Simulation summary

Formula	Space group	System	Theory	Remark	Result
RuRhNiAl3	P4mm	Pb substituting for Al (next to 6 Al, 4 Ni and 4 Ru), 8.33% Pb	GGA-PBEsol	-	average DOS within approximately ±0.4 eV of the Fermi level 0.343 states/eV per atom
Sr9In3O2	P-3	Pb substituting for In (site 1 of 2), 1 in 9	r²SCAN	-	average DOS within approximately ±0.4 eV of the Fermi level 0.732 states/eV per atom
CaAuZnGa2 intermetallic	Imm2, #44	neutral Ca-on-Ga antisite (4-fold site), 25-atom simulation cell	GGA-PBEsol	-	average DOS within approximately ±0.4 eV of the Fermi level 0.398 states/eV per atom
YPdAl5	P4/mmm	neutral Al vacancy (12-fold site), 28-atom cell	GGA-PBEsol	-	average DOS within approximately ±0.4 eV of the Fermi level 0.286 states/eV per atom
Sr2Ga3	Fdd2	-	BEEF-vdW	-	average DOS within approximately ±0.4 eV of the Fermi level 0.543 states/eV per atom
Zr3RhCu2Al3 intermetallic	P31m, #157	neutral Zr vacancy defect, 27-atom simulation cell	GGA-PBEsol	-	average DOS within approximately ±0.4 eV of the Fermi level 0.771 states/eV per atom
Zr2Hf3CN4	C2/m, #12	Pb incorporated on the Zr sublattice, site fraction 1/6	GGA-PBEsol	-	average DOS within approximately ±0.4 eV of the Fermi level 0.275 states/eV per atom
EuC2	I4/mmm	neutral O interstitial, 24-atom cell	r²SCAN	-	average DOS within approximately ±0.4 eV of the Fermi level 1.754 states/eV per atom; spin polarization P close to the Fermi level 94.03 %; total magnetic moment per cell 54.96 μB; highest spin moment of any atom 6.657 μB
Ca2Ir2GaAl intermetallic	C2/c, #15	Ag incorporated on the Ir sublattice, site fraction 1/8	optPBE-vdW	-	average DOS within approximately ±0.4 eV of the Fermi level 0.453 states/eV per atom
Pt2Ge	P31m	-	r²SCAN	doubtful	average DOS within approximately ±0.4 eV of the Fermi level 0.202 states/eV per atom
zirconium cobalt arsenide (Zr6CoAs2)	P31m, #157	neutral B interstitial, 27-atom simulation cell	HSE	-	average DOS within approximately ±0.4 eV of the Fermi level 0.489 states/eV per atom
HfIn2 intermetallic	P4/mmm, #123	Sn incorporated on the In sublattice, site fraction 1/16	r2SCAN+D3(BJ)-ATM+SOC	-	average DOS within approximately ±0.4 eV of the Fermi level 0.639 states/eV per atom
hafnium zirconium niobium nitride (HfZr3NbN5)	R3m, #160	neutral Zr vacancy defect (site 1 of 3), 30-atom simulation cell	r²SCAN	-	average DOS within approximately ±0.4 eV of the Fermi level 0.316 states/eV per atom
Au5Ag7 intermetallic	Pmm2, #25	neutral Ag vacancy defect (site 4 of 5), 36-atom simulation cell	GGA-PBEsol	-	average DOS within approximately ±0.4 eV of the Fermi level 0.281 states/eV per atom
calcium nickel zinc antimonide (Ca3Ni2Zn2Sb4)	P-3m1, #164	neutral Zn-on-Ca antisite (9-fold site), 33-atom simulation cell	HSE12s	-	average DOS within approximately ±0.4 eV of the Fermi level 0.347 states/eV per atom
Ba6NO3F2	C2/m, #12	-	vdW-DF-C09	-	average DOS within approximately ±0.4 eV of the Fermi level 0.190 states/eV per atom
TaNbWAl9 intermetallic	Fmm2, #42	Si incorporated on the Al sublattice (next to 8 Al, 2 Nb, 1 Ta and 1 W), site fraction 1/27	r²SCAN	-	average DOS within approximately ±0.4 eV of the Fermi level 0.329 states/eV per atom
paolovite (SnPd2)	-	W incorporated on the Sn sublattice, site fraction 1/8	r2SCAN+SOC	-	average DOS within approximately ±0.4 eV of the Fermi level 0.454 states/eV per atom
A15 IrNb3	-	Ag incorporated on the Ir sublattice, site fraction 1/8	LDA (VWN)	-	average DOS within approximately ±0.4 eV of the Fermi level 0.844 states/eV per atom
BaSrAu4 intermetallic	P6/mmm, #191	neutral Sr-on-Ba antisite, 24-atom simulation cell	rMS-RPBEl	-	average DOS within approximately ±0.4 eV of the Fermi level 0.345 states/eV per atom
TiPo	P63/mmc, #194	(11-20) surface plane, thickness t = 5.6 Å	GGA-PBEsol	-	average DOS within approximately ±0.4 eV of the Fermi level 1.126 states/eV per atom
Y2AuCu4Ga3	P-4m2	neutral Ga vacancy (5-fold site), 30-atom cell	HSE	-	average DOS within approximately ±0.4 eV of the Fermi level 0.429 states/eV per atom
Nb15Ru intermetallic	Pm-3m, #221	neutral Nb vacancy defect (site 2 of 4), 32-atom simulation cell	GGA-PBEsol	-	average DOS within approximately ±0.4 eV of the Fermi level 1.094 states/eV per atom
Mn5B2Ge	Fmmm	O substituting for B, 1 in 8	GGA-PBEsol	-	average DOS within approximately ±0.4 eV of the Fermi level 0.929 states/eV per atom; spin polarization P close to the Fermi level 19.49 %; total magnetic moment per cell 30.28 μB; highest spin moment of any atom 2.058 μB
A15 Nb3Al	Pm-3n	-	r2SCAN+SOC	-	average DOS within approximately ±0.4 eV of the Fermi level 1.220 states/eV per atom
Hf3RhCu2Al3 intermetallic	P31m, #157	-	HSE	-	average DOS within approximately ±0.4 eV of the Fermi level 0.468 states/eV per atom
lithium strontium ruthenium oxide (LiSr3Ru2O9)	P-3, #147	W incorporated on the Sr sublattice (site 1 of 2), site fraction 1/9	optB88-vdW	-	average DOS within approximately ±0.4 eV of the Fermi level 0.503 states/eV per atom
boron carbide (B13C2)	-	Br incorporated on the B sublattice (next to 2 C), site fraction 1/26	r²SCAN	-	average DOS within approximately ±0.4 eV of the Fermi level 0.169 states/eV per atom
PtNi5Al6 intermetallic	Pmmm, #47	neutral Al vacancy defect (next to 6 Al and 8 Ni), 24-atom simulation cell	HSE	-	average DOS within approximately ±0.4 eV of the Fermi level 0.352 states/eV per atom
Ni6AuZn5	P2/m	-	r2SCAN+rVV10	-	average DOS within approximately ±0.4 eV of the Fermi level 0.423 states/eV per atom
CaMg6Cu6 intermetallic	C2/m, #12	Zn incorporated on the Cu sublattice (site 2 of 2), site fraction 1/12	GGA-PBEsol	-	average DOS within approximately ±0.4 eV of the Fermi level 0.405 states/eV per atom
WMoRuNi intermetallic	Pmm2, #25	-	LDA	-	average DOS within approximately ±0.4 eV of the Fermi level 0.973 states/eV per atom